We ran rev-vdW-DF2//r²SCAN+rVV10 on the reaction MoO2Cl2 → MoO2Cl2* (between the inhibitors) at a full inhibitor layer of p-toluidine (bound by toluidine → C7H8N* + ½ H2; 5.6 per nm²), less one molecule per cell, on clean TiN(100) surface (1.78 nm² supercell) (remark: not checked against measurements) and found that its energy of the adsorbed products relative to the separated reactants is -2.27 eV.
When the reaction Hf(NEtMe)4 → C12H31HfN4* + H* (by C-H scission, on the surface's metal atoms; Hf(NEtMe)4 = tetrakis(ethylmethylamido)hafnium) on Mo(110), with half a layer of O in threefold hollows (2×1) (1.12 nm² cell) is calculated with rev-vdW-DF2//r²SCAN+rVV10 (remark: not checked against measurements; other bonds change too), the energy of the adsorbed products relative to the separated reactants is -2.33 eV.
We ran optB88-vdW//r²SCAN+rVV10 on the reaction Co(CO)3(NO) → Co(CO)2(NO)* + CO* on bare Co(0001) (0.84 nm² cell) (remark: not checked against measurements) and found that its energy of the adsorbed products relative to the separated reactants is -2.52 eV.
We ran RPBE//r²SCAN+rVV10 on the reaction C4H9S* → C4H9* + S* at a full inhibitor layer of butanethiol (bound by BuSH → C4H9S* + ½ H2; 6.1 per nm²) on bare W(110) (1.48 nm² cell) (remark: r2SCAN+rVV10 missed its lab check on layers' densities and losses; the products may lie far above their lowest places) and found that its reaction energy before product desorption is 0.21 eV.